Calculated properties

- Li₂NaRbO₂ (Pmn2₁, no. 31), +2.4% uniaxial strain along [001], other dimensions held: PBE+D4 me* 0.46 m₀
- GaAuF₄ (Cmmm, no. 65), on the lattice of AuScF4: PBE+D3(BJ) me* 0.57 m₀
- Al₂GaInN₄ (P4̄2m, no. 111), +4.5% shear strain between [110] and [001]: PBEsol me* 0.20 m₀
- BiSbSTe₂ (R3m, no. 160), +2.4% biaxial strain in the (0001) plane: PBE+D3(BJ) me* 0.17 m₀